An O atom (bonded to 3 In and 1 Zn at 2.07 to 2.25 Å) in InGaZnO4 (amorphous, low density, 5.24 g/cm³) (non-defective cell, melt-quench realization 3) was studied in LAK on r²SCAN geometries (remark: such values missed their lab check; a learned potential made the glass), where its ¹⁷O QCC (C_Q) equals -2.74 MHz.